| formula | space group | system | method | result |
|---|---|---|---|---|
| ordered AgGaSe0.5S1.5 | C2, #5 | Mn_Ga center | the study of a defect (r2SCAN, against HSE06's band edges) | defect's formation energy in mid-gap, under the growth that favours it 0.22 eV; defect's formation energy in mid-gap on its cheapest site, under the growth that favours it 0.22 eV |
| La2WN3 | C2/m, #12 | - | r2SCAN | shear modulus 89 GPa; Young's modulus 227 GPa |
| Pd4CdSi2 | P42/mnm | - | r2SCAN | shear modulus 40 GPa; Young's modulus 109 GPa |
| Bi14Te13Se8 | R-3 | (0001) surface | r2SCAN+rVV10 | ionization potential 5.72 eV |